First-principles data

NiMgSi (P4/nmm) by DFT-r2SCAN → distance between the nearest nickel and silicon atoms 2.31 Å, distance between the nearest magnesium and nickel atoms 2.75 Å
Ga8Cu3Mo2 (I-43d) by DFT-r2SCAN (remark: metallic, and in good metals electrons carry most of the heat) → K/μ 1.93, longitudinal elastic wave velocity (v_l) 5.16 km/s, shear-wave speed c_s 2.86 km/s, average speed of sound 3.18 km/s, Debye temperature T_D 375 K, minimum lattice thermal conductivity κ_min 0.94 W/m·K
InLaPo2 (Amm2) by r2SCAN shifted to the HSE06 gap + spin-orbit coupling → long-wavelength index of refraction 5.32, electronic part of the relative permittivity (ε_el) 28.3, n(589 nm) 3.33, zero-frequency electronic birefringence Δn(0) 2.099, double refraction for 589 nm light 1.779, direct-transition absorption onset at α = 1 × 10⁴ cm⁻¹ 0.31 eV
Fe4LaSi4 (I4/m) by DFT-r2SCAN → plasma energy 2.20 eV, root-mean-square Fermi velocity 2.04 ×10⁵ m/s, ρ_0λ product 23.2 ×10⁻¹⁶ Ω m², smallest principal plasma frequency 1.73 eV, plasma frequency along the direction where it is highest 2.40 eV, ρ × λ (best axis) 20.0 ×10⁻¹⁶ Ω m²